Calculations on H2O adsorbed on a Ru(10-15) slab already carrying 2.4 Me-amd per nm² (1.69 nm² cell, Me-amd: N,N'-dimethylacetamidinate) with rev-vdW-DF2 yield a d_min(O–Ru), adsorbate O to surface Ru of 2.35 Å and an O-H bond length of the adsorbed species of 0.99 Å.